DFT results

According to r²SCAN+rVV10, tricarbonyl(2,3-dimethylbutadiene)ruthenium adsorbed on β-Si3N4(0001) with 6.0 NH2 and 6.0 NH per nm² (coverage 0.67 per nm², intact) has a surface deformation energy of 0.01 eV, a molecular deformation energy on adsorption of 0.01 eV, an interaction term of the adsorption energy, with adsorbate and surface in their deformed geometries of -0.63 eV and a non-local van der Waals contribution to the adsorption energy of -0.41 eV.
At the r²SCAN+rVV10 level, Si₂Cl₆ on 4H-SiC(0001) terminated by one OH group per surface Si atom (coverage 1.02 per nm², intact) (remark: an idealized termination) shows a surface deformation energy of 0.00 eV, a molecular deformation energy on adsorption of 0.07 eV, an interaction term of the adsorption energy, with adsorbate and surface in their deformed geometries of -0.55 eV and a non-local van der Waals contribution to the adsorption energy of -0.42 eV.